Computed values

crystal  space group  system  method  remark  result  measured
Ag<sub>2</sub>CuPS<sub>4</sub>(100) surface  #82  d<sub>slab</sub> = 8.3 Å  HSE03  -  calculated minimum direct band gap 2.337 eV  -
Cr<sub>3</sub>Ir  #223  -  DFT-r2SCAN  -  D(E) averaged from about 0.4 eV below to about 0.4 eV above E<sub>F</sub> 1.315 states/eV per atom  -
Ru  R-3m  -  DFT-r2SCAN  -  calculated E<sub>g</sub> 0.00 eV  Ru (phase not stated): band gap = 0 eV (a metal, no gap)
Ag3PtCu2Al10  Amm2  -  EAM (force field)  -  atomic volume 15.9 Å³/atom  -
Pt<sub>2</sub>Cu<sub>3</sub>Al<sub>4</sub>  #10  -  DFT-HSE06  -  D(E) averaged from about 0.4 eV below to about 0.4 eV above E<sub>F</sub> 0.287 states/eV per atom  -
CsRb<sub>3</sub>Sc<sub>4</sub>S<sub>8</sub>  #160  -  DFT-HSE06  -  formation energy from the elements -1.90 eV atom⁻¹  -
Ga7CuTe9  P1  middle pair  DFT-HSE06  -  calculated width of the largest electronic gap close to E<sub>F</sub> 1.070 eV; calculated ε(lowest unoccupied) − ε(highest occupied) 1.070 eV  -
Sn<sub>5</sub>S<sub>8</sub>Se<sub>2</sub>  #12  atomically thin sheet, 1L nanosheet  r²SCAN+D3(BJ)-ATM  doubtful  electron effective mass m* 0.42 m_0  -
MgRh<sub>2</sub>Si(001) surface  #63  d<sub>slab</sub> = 10.5 Å  HISS  -  calculated E<sub>g</sub> 0.00 eV  -
PuGe<sub>3</sub>(111) surface  #221  d<sub>slab</sub> = 7.2 Å  DFT-PBEsol  not the ground state  WF 4.02 eV  -
δ-MoN  #186  lithium substitutional on molybdenum (Li<sub>Mo</sub>) (site 1 of 2), 1 out of 16  DFT-r2SCAN  -  lattice parameter a 5.740 angstrom; cell length c 5.581 angstrom; volume change per atom -0.927 %  -
NbS  P3m1  Pd substituting for Nb, 1 in 18  DFT-r2SCAN  -  D(E) averaged from about 0.4 eV below to about 0.4 eV above E<sub>F</sub> 0.527 states/eV per atom  -
ZrWMoN<sub>2</sub>  #9  -  DFT-r2SCAN  -  D(E) averaged from about 0.4 eV below to about 0.4 eV above E<sub>F</sub> 0.403 states/eV per atom  -
chalcopyrite AgGaS<sub>2</sub>  -  niobium substitutional on gallium (Nb<sub>Ga</sub>), 1 out of 8  DFT-PBEsol  -  energy of substitution 1.02 eV  -
MnRuRh<sub>2</sub>Ga<sub>2</sub>  #8  -  DFT-r2SCAN  -  mean nearest-neighbour (NN) distance of rhodium for a coordination number of 8 2.607 angstrom; mean nearest-neighbour (NN) distance of ruthenium for a coordination number of 8 2.595 angstrom  -
Nb<sub>2</sub>NiAl<sub>3</sub>  #194  -  DFT-r2SCAN  -  formation energy from the elements -0.58 eV atom⁻¹  -
InGaSe3  P21/m  sheet, 3 layers  HSE12  -  calculated E<sub>g</sub> 2.15 eV  -
Rh<sub>3</sub>Sn(10-10) surface  #194  d<sub>slab</sub> = 9.6 Å  r²SCAN+SOC  -  WF 4.67 eV  -
NbW4Mo  Amm2  (010) surface, 9.5 Å film  DFT-r2SCAN  -  calculated E<sub>g</sub> 0.00 eV  -
Ti2MoCo  P4/mmm  -  DFT-r2SCAN  -  D(E) averaged from about 0.4 eV below to about 0.4 eV above E<sub>F</sub> 0.816 states/eV per atom; spin polarisation in the vicinity of the Fermi level 3.11 %; largest atomic spin magnetic moment 1.228 μB  -
Be3HgMgZnTe6  Cm  -  DFT-PBEsol  -  atomic volume 26.7 Å³/atom  -
MnCo2Ga8  Cmmm  -  DFT-PBEsol  -  total magnetic moment per atom 0.10 Bohr magnetons per atom  -
CoCu<sub>5</sub>Al<sub>4</sub>  #12  -  PBEsol+DMFT  -  largest screened d-shell local moment in the paramagnetic phase 0.726 μB; maximum short-time (τ = 0) d-shell moment 1.521 μB  -
Ta<sub>3</sub>W<sub>2</sub>Mo<sub>3</sub>(100) surface  #71  d<sub>slab</sub> = 4.8 Å  DFT-r2SCAN  -  D(E) averaged from about 0.2 eV below to about 0.2 eV above E<sub>F</sub> 1.095 states/eV per atom  -
Y<sub>2</sub>LuAu<sub>5</sub>  #38  -  optB88-vdW  doubtful  D(E) averaged from about 0.4 eV below to about 0.4 eV above E<sub>F</sub> 0.532 states/eV per atom  -
Ti4CuNiAl6  P-3m1  -  DFT-PBEsol  -  total magnetic moment per atom 0.17 Bohr magnetons per atom  -
stannite-type Cu<sub>2</sub>HgSnSe<sub>4</sub>  -  niobium substitutional on tin (Nb<sub>Sn</sub>), 1 out of 4  DFT-PBEsol  doubtful  net μ<sub>spin</sub> per cell 0.357 μB; largest atomic spin magnetic moment 0.177 μB  -
Ba<sub>2</sub>IrGaN  #123  -  PET-OMat-S (machine-learned potential)  -  bulk modulus B 58 GPa  -
Au2In6Sn  P-3m1  (10-10) surface, 4.0 Å film  DFT-PBEsol  doubtful  D(E) averaged from about 0.2 eV below to about 0.2 eV above E<sub>F</sub> 0.551 states/eV per atom  -
SrIrIn<sub>2</sub>(001) surface  #63  d<sub>slab</sub> = 4.0 Å  DFT-r2SCAN  -  WF 3.53 eV  -
NiSn6Bi  C2/m  (110) surface, 17.1 Å film  DFT-PBEsol  -  specific surface energy 0.58 J/m2  -
Pb<sub>3</sub>Bi<sub>2</sub>S<sub>6</sub>  #2  -  DFT-HSE06  -  calculated width of the largest electronic gap close to E<sub>F</sub> 1.102 eV; calculated ε(lowest unoccupied) − ε(highest occupied) 1.102 eV  -